Co₂Al₅ [No. 194], neutral aluminum antisite on the cobalt site (6-fold site), supercell size: 28 atoms, chemical potential limit: Co-rich
functional: PBEsol
defect formation enthalpy ΔHf: 4.58 eV